First-principles data

## Ti3Ni4 (R-3), +2.25% shear, axes [11-20] and [1-100]
r2SCAN results
average nearest-neighbor distance: 2.430 Å
shortest center-to-vertex distance in the Ti coordination polyhedron: 2.420 Å
maximum first-shell Ti–neighbour separation r_max: 2.916 Å

## ScIn3O6 (R3), +1.5% biaxial strain in the (0001) plane
WC results
E_strain: 5.558 meV per atom
average in-plane stress (σxx + σyy)/2 (tensile > 0): 4.649 GPa

## Hf4ZrC2N3 (Imm2), (001) in-plane biaxial strain of +1%, no out-of-plane cell relaxation
vdW-DF-cx results
near-Fermi-level density of states (DOS, window half-width ≈ 0.2 eV): 0.274 states/eV per atom

## CsMn3As5O19 (Cm)
PBE+U results
magnetic moment per atom: 0.32 μB/atom